Simulation summary

Formula & Symmetry & Case & Method & Remark & Result \\
\hline
La2ZrPd9 & P4/mmm & neutral La vacancy, 24-atom cell, from the pure elements & OFR2 & doubtful: it includes the strain energy of another functional's geometry & formation energy 5.26 eV \\
Ti6Si2C & P-62m & - & MS-PBEl & - & density of states within about 0.4 eV of the Fermi level 0.495 states/eV per atom; energy of mixing from Ti2Si and Ti2C in the P-62m structure -75.77 meV/atom \\
Hf$_{2}$Pt$_{8}$AlNi$_{5}$ & #1 & far pair & r²SCAN+rVV10 & doubtful & net spin moment of the cell 8.974 μB \\
K$_{2}$AgAuS$_{2}$ & #12 & - & PBEsol & - & transverse speed of sound in a polycrystal 1.421 km/s; elastic Debye temperature 158.5 K \\
Sr$_{2}$Pb$_{2}$Sb$_{2}$O & #107 & - & PBE0 & - & theoretical band gap 1.17 eV \\
Lu$_{4}$S$_{3}$O$_{4}$ & #38 & - & PBEsol & - & electron effective mass 0.30 electron masses \\
LiO$_{3}$ & #44 & (100) surface, 8.2 Å film & PBEsol & - & surface energy 0.31 J/m² \\
Ni$_{3}$PtPd$_{3}$Al & #15 & - & HSEsol & doubtful & density of states within about 0.4 eV of the Fermi level 0.307 states/eV per atom \\
Ba2HfTaO6 & Fm-3m & Rb substituting for Ba, 1 in 8 & r2SCAN & - & lattice constant a 8.256 Å; mean distance from the doped site to its 12 nearest neighbours 2.963 Å; change in volume per atom -0.392 % \\
Cd3Zn2S4Te & Imm2 & neutral Cd vacancy (site 3 of 3), 30-atom cell, from the pure elements & AM05 & doubtful: it includes the strain energy of another functional's geometry & formation energy 3.58 eV \\
rutile GeO2 & P42/mnm & Be substituting for Ge, 1 in 8 & PBEsol & doubtful: the moment doesn't fit the electron count, so bands are partly filled on this k-mesh & net spin moment of the cell 0.862 μB; largest spin moment on one atom 0.106 μB \\
ordered HfIn$_{0.5}$Al$_{0.5}$ & #123 & - & HSE06 & - & density of states within about 0.4 eV of the Fermi level 0.486 states/eV per atom; shear modulus (Hill average) 65.12 GPa; Young's modulus (Hill average) 162.7 GPa; elastic constant C11 210.8 GPa; elastic constant C12 56.18 GPa; elastic constant C13 64.62 GPa \\